Computed values

Within r2SCAN, ZrO₂ (Pca2₁) (polar orthorhombic structure with a > c > b, (001) plane sheared in the [100] direction, all other stresses relaxed to zero) is found to have a length of the most stretched Zr–O bond at 0% shear strain of 2.267 angstrom, a length of the most stretched Zr–O bond at 1.4% shear strain of 2.288 angstrom, a length of the most stretched Zr–O bond at 3.5% shear strain of 2.327 angstrom, a length of the most stretched Zr–O bond at 5.2% shear strain of 2.376 angstrom, a length of the most stretched Zr–O bond at 6.1% shear strain of 2.408 angstrom and a length of the most stretched Zr–O bond at 6.5% shear strain of 2.431 angstrom.